{"formula": "Ta2Be", "sg": "I4/mcm", "case": "(112) surface", "xc": "r2SCAN", "electron work function [eV]": 3.95}
{"formula": "monoclinic HfZrC (101)", "sg": "C2/m", "xc": "r2SCAN", "electron work function [eV]": 3.62}
{"formula": "orthorhombic TaRu2 (210)", "sg": "Pnma", "xc": "r2SCAN+rVV10", "electron work function [eV]": 4.72}
{"formula": "trigonal Li3MgAu2 (0001)", "sg": "P-3m1", "xc": "r2SCAN", "electron work function [eV]": 2.74}
{"formula": "monoclinic Hf3C2O (310)", "sg": "C2/m", "xc": "r2SCAN+rVV10", "electron work function [eV]": 2.62}
{"formula": "monoclinic Nd2C2S (31-1)", "sg": "C2/c", "xc": "r2SCAN", "electron work function [eV]": 2.39}
{"formula": "monoclinic Pt3Si4 (20-3)", "sg": "C2/m", "xc": "r2SCAN", "electron work function [eV]": 4.78}
{"formula": "trigonal CaGa2H2 (0001)", "sg": "P-3m1", "xc": "r2SCAN+rVV10", "electron work function [eV]": 1.80}
{"formula": "tetragonal HfSb2 (101)", "sg": "P4/nmm", "xc": "r2SCAN+rVV10", "electron work function [eV]": 4.75}
{"formula": "hexagonal HfZr (11-24)", "sg": "P-6m2", "xc": "r2SCAN", "electron work function [eV]": 3.73}
{"formula": "monoclinic Ti2Mo2C3 (001)", "sg": "C2/m", "xc": "r2SCAN", "electron work function [eV]": 3.75}
{"formula": "tetragonal RhCu4 (101)", "sg": "I4/m", "xc": "r2SCAN", "electron work function [eV]": 4.77}